Compound & Space group & Functional & Remark & Harmonic mean of the directional hole effective masses [m₀] \\
\hline
Sr2HFCl2 & P-4m2 & optPBE-vdW & doubtful & 2.667 \\
CaSnO2S & P4mm & r²SCAN & doubtful & 1.172 \\